Simulation summary

gaseous BH2(CO)⁺ (singlet, cation of: carbonyldihydridoboron) was studied in ωB97X-D3(BJ), where its ZPE correction equals 0.757 eV, its lowest harmonic vibrational wavenumber equals 313 cm-1 and its maximum harmonic wavenumber ν̃_max equals 2855 cm-1.
Within ωB97X-D3(BJ), gaseous Ta(OEt)⁻ (quartet, anion of: ethoxotantalum) is found to have a ZPE correction of 1.881 eV.
gaseous BH2(NH3)⁺ (singlet, cation of: amminedihydridoboron) was studied in ωB97X-D3(BJ), where its ZPE correction equals 1.646 eV, its lowest harmonic vibrational wavenumber equals 45 cm-1 and its maximum harmonic wavenumber ν̃_max equals 3505 cm-1.
gaseous MoF2Cl3 (name: trichlorodifluoromolybdenum) was studied in ωB97X-D3(BJ), where its ZPE correction equals 0.246 eV, its lowest harmonic vibrational wavenumber equals 86 cm-1 and its maximum harmonic wavenumber ν̃_max equals 741 cm-1.
gaseous InF(NH2)⁻ (singlet, anion of: amidofluoroindium) was studied in ωB97X-D3(BJ), where its ZPE correction equals 0.669 eV, its lowest harmonic vibrational wavenumber equals 146 cm-1 and its maximum harmonic wavenumber ν̃_max equals 3618 cm-1.
Within ωB97X-D3(BJ), gaseous TaCl5(OH2)⁺ (doublet, cation of: aquapentachlorotantalum) is found to have a ZPE correction of 0.865 eV.
Within ωB97X-D3(BJ), gaseous NiCl2(SMe2)⁺ (doublet, cation of: dichloro(dimethyl sulfide)nickel) (remark: a ground state's spin is unsure) is found to have a ZPE correction of 2.214 eV.
gaseous TaF4(NHMe)⁻ (doublet, anion of: tetrafluoro(methylamido)tantalum) was studied in ωB97X-D3(BJ), where its ZPE correction equals 1.666 eV.
Within ωB97X-D3(BJ), gaseous SnCl4(SMe2)⁻ (doublet, anion of: tetrachloro(dimethyl sulfide)tin) is found to have a ZPE correction of 2.221 eV.
Within ωB97X-D3(BJ), gaseous YO(OH)⁺ (doublet, cation of: hydroxooxoyttrium) is found to have a ZPE correction of 0.393 eV.
gaseous SiF(NH3)⁺ (singlet, cation of: amminefluorosilicon) was studied in ωB97X-D3(BJ), where its ZPE correction equals 1.131 eV, its lowest harmonic vibrational wavenumber equals 43 cm-1 and its maximum harmonic wavenumber ν̃_max equals 3529 cm-1.
gaseous Rh(C2H4)(CO)⁺ (singlet, cation of: carbonyl(ethylene)rhodium) was studied in ωB97X-D3(BJ) (remark: a ground state's spin is unsure), where its ZPE correction equals 1.722 eV.
gaseous IrH(chd)⁻ (doublet, anion of: (1,3-cyclohexadiene)hydridoiridium) was studied in ωB97X-D3(BJ), where its ZPE correction equals 3.500 eV.
gaseous CHF2CHF2⁺ (doublet, cation of: 1,1,2,2-tetrafluoroethane) was studied in ωB97X-D3(BJ), where its ZPE correction equals 1.191 eV, its lowest harmonic vibrational wavenumber equals 41 cm-1 and its maximum harmonic wavenumber ν̃_max equals 3117 cm-1.
gaseous TiCp(NH2)2⁻ (triplet, anion of: diamido(cyclopentadienyl)titanium) was studied in ωB97X-D3(BJ), where its ZPE correction equals 3.554 eV.
gaseous AlH(PH3)⁻ (doublet, anion of: hydrido(phosphine)aluminium) was studied in ωB97X-D3(BJ), where its ZPE correction equals 0.820 eV, its lowest harmonic vibrational wavenumber equals 211 cm-1 and its maximum harmonic wavenumber ν̃_max equals 2426 cm-1.